MgAu2SnSe3Te in Cm; r²SCAN; average nearest-neighbor distance at the 4-coordinate Au site 2.707 Å